DFT results

At the SCAN level, wurtzite InN shows an E$_{form}$ of -0.07 eV/atom. When it is measured, the formation enthalpy is -4.8 kcal/mol (298 K).

At the r2SCAN, corrected for spin-orbit coupling level, SnZr$_{2}$C MAX phase shows an E$_{form}$ of -0.88 eV/atom.